cubic antiperovskite Na₃OCl, neutral Cl-site vacancy, supercell of 40 atoms
functional: r²SCAN
net spin magnetic moment per cell: 1 Bohr magnetons
highest spin moment of any atom: 0.016 Bohr magnetons

(11-20)-oriented scandium aluminate surface in R3c, 7.7 Å thick film
functional: LDA
remark: doubtful: it includes the strain energy of another functional's geometry
surface energy per unit area: 2.02 J/m^2

zinc selenide, (10-10)-oriented slab, about 10 Å thick, with sulfur in place of the outermost selenium
functional: PBEsol
⟨d_NN⟩: 2.334 Å
geometric thickness (center to center of the outermost atoms): 8.006 Å
nearest-neighbour separation between a substitutional atom and the host film: 2.208 Å

Ni₆InAs in P4/mmm, substitutional Al impurity at the In site, 1/4 substitution
functional: PBEsol
ΔE_sub: -1.39 eV